First-principles data

SiClF* → SiF* + Cl* on the Si-terminated CoSi2(111) surface
functional: RPBE//rev-vdW-DF2
remark: not checked against measurements
ΔE of reaction with adsorbates at infinite separation: 0.04 eV

SrVO3(001)/wz-AlN(0001)/SrVO3(001) heterostructure in short circuit with SrO electrode termination at both interfaces, 8 cation planes thick, cubic perovskite SrVO3 strained to fit the film, single domain, planes counted from the interface that the polarization points away from
functional: r²SCAN+rVV10
remark: not checked against measurements; an electrode reconstructed; an interface reacted
average cation Bader charge in cation layer 7: 2.40 e
average cation Bader charge in cation layer 8: 2.31 e

Mo(110) with a 0.5 ML p(2×1) O overlayer in threefold hollow sites, reaction N2H4 → NHNH2* + H* (dissociative adsorption), surface cell area 1.12 nm²
functional: RPBE//r²SCAN+rVV10
remark: not checked against measurements
pre-reaction adsorption energy, negative when bound: -0.58 eV
overall reaction energy, from the separated reactants to the product: -0.56 eV
reaction energy at the most stable site found, from separated reactants to product: -1.27 eV

Ru(0001)-(2×2) with 0.25 ML of O in hcp sites, surface Ru atom (bonded to H and 9 Ru, and to As of the adsorbate; 1.1 Å below the adsorbate-free surface's top heavy atom) beside reacted AsH3 (split into As (on Ru) and 3 × H (on Ru)), adsorption density 0.99 nm⁻²
functional: r²SCAN+rVV10
remark: other products may be lower
ruthenium–hydrogen bond length: 1.78 Å
shortest Ru–Ru bond length: 2.61 Å
maximum bond distance r_max(Ru–Ru): 2.76 Å
r(Ru_surf–As_ads): 2.40 Å